Simulation summary

The (131) surface of CaLaGe3 (space group Cmcm) was studied in DFT (r2SCAN), where its vacuum work function equals 3.6 eV.
Within DFT (r2SCAN), AlVNb<sub>2</sub>B<sub>8</sub> (0001) (space group #191) is found to have a vacuum work function of 4.8 eV.
NiNbSi (0 0 1) (space group #62) (ISPIN = 1) was studied in DFT (r2SCAN), where its vacuum work function equals 4.1 eV.
Within DFT (r2SCAN), the (20-25) surface of Y2Al3Si (space group R-3m) is found to have a vacuum work function of 3.3 eV.
Within DFT (r2SCAN), Cu<sub>5</sub>Y<sub>3</sub> (0 1 0) (space group #63) is found to have a vacuum work function of 2.9 eV.
L10-ordered IrMn (1 1 0) was studied in DFT (r2SCAN), where its vacuum work function equals 4.8 eV.
IrMn<sub>3</sub> (10-13) (space group #194) was studied in DFT (r2SCAN), where its vacuum work function equals 4.2 eV.
RuNbTa<sub>2</sub> (3 3 1) (space group #225) was studied in DFT (r2SCAN), where its vacuum work function equals 4.1 eV.
The (010) surface of Mn2Fe3Al3 (space group Cm) was studied in DFT (r2SCAN), where its vacuum work function equals 4.5 eV.
Within DFT (r2SCAN), Zn<sub>6</sub>Ag<sub>12</sub>Mg (5-3-22) (space group #148) is found to have a vacuum work function of 4.1 eV.
Within DFT (r2SCAN), Nb<sub>5</sub>SiB<sub>2</sub> (1 0 2) (space group #140) is found to have a vacuum work function of 4.0 eV.
Pb<sub>3</sub>Li (1 0 1) (space group #139) was studied in DFT (r2SCAN), where its vacuum work function equals 3.6 eV.
Ni<sub>2</sub>Sc<sub>3</sub> (1 0 0) (space group #2) (ISPIN = 1) was studied in DFT (r2SCAN), where its vacuum work function equals 3.4 eV.
Within DFT (r2SCAN), niobium arsenide (11-20) (space group #187) is found to have a vacuum work function of 4.4 eV.
The (041) surface of In5Si (space group Cmmm) was studied in DFT (r2SCAN), where its vacuum work function equals 3.9 eV.
Zr<sub>6</sub>CN<sub>2</sub> (1 0 0) (space group #12) was studied in DFT (r2SCAN), where its vacuum work function equals 3.2 eV.
Within optB86b-vdW, Ti<sub>3</sub>Te<sub>2</sub> (0 0 1) (space group #139) is found to have a vacuum work function of 4.3 eV.
Heusler InCu<sub>2</sub>Ce (1 1 0) was studied in DFT (r2SCAN), where its vacuum work function equals 3.1 eV.
Within DFT (r2SCAN), the (10-11) surface of TiCoGe (space group P-62m) is found to have a vacuum work function of 3.9 eV.
Within DFT (r2SCAN), D019 GaTi<sub>3</sub> (30-31) (space group #194) is found to have a vacuum work function of 4.1 eV.
The (100) surface of ErCoC2 (space group Amm2) (no spin) was studied in DFT (r2SCAN), where its vacuum work function equals 2.2 eV.
Al<sub>2</sub>Mg<sub>10</sub>Ba (1 0 1) (space group #69) was studied in DFT (r2SCAN), where its vacuum work function equals 3.4 eV.
Mo<sub>13</sub>V<sub>2</sub> (-1 1 1) (space group #2) was studied in DFT (r2SCAN), where its vacuum work function equals 4.1 eV.
Within DFT (r2SCAN), AlAg<sub>3</sub> (1 0 2) (space group #59) is found to have a vacuum work function of 4.5 eV.